HSE06 on r2SCAN geometries run on amorphous Al₂O₃ with one added In atom, mean over cells' lowest sites (remark: not checked against measurements; a learned potential made the glass) finished: transition level above valence band (+3/+1) = 2.60 eV, transition level above valence band (+1/0) = 4.56 eV
DD-r2SCAN run on 4H-SiC (space group P63mc), Ni on Si's site, in its lowest form at each charge (remark: not checked against measurements) finished: transition level above valence band (0/-1) = 1.04 eV, pressure coefficient of the transition level's height above the valence band (0/-1) = 7 meV/GPa, pressure coefficient of the transition level's depth below the conduction band (0/-1) = -4 meV/GPa
r2SCAN+rVV10 on r2SCAN geometries run on extra Rh atom in organosilicate glass (SiCOH) with one methyl group to each Si, mean over cells' lowest sites (remark: not checked against measurements; the glass is a bond-switching model) finished: transition level above valence band (+2/+1) = 0.22 eV, transition level above valence band (+1/0) = 2.28 eV, transition level above valence band (0/-1) = 4.27 eV
G0W0 from r2SCAN + r2SCAN relaxation energies run on cuprite Cu₂O, antimony on the copper site (remark: spin-orbit coupling matters here, and is left out; a charge may not be stable; not converged with the cell's size; not checked against measurements) finished: transition level above valence band (-1/-2) = 1.67 eV